Within DFT-PBEsol, neutral H at an interstitial site (H_i) in Ag2In9Sr3 (C2/m) (supercell of 28 atoms) is found to have a density of states within about 0.4 eV of the Fermi level of 0.293 states/eV per atom.
Within AM05, Hf6MnPd4Ti (I4mm) (remark: not the ground state) is found to have a density of states within about 0.4 eV of the Fermi level of 0.839 states/eV per atom, a spin polarisation near the Fermi level of 12.86 % and a largest spin moment on one atom of 3.253 μB.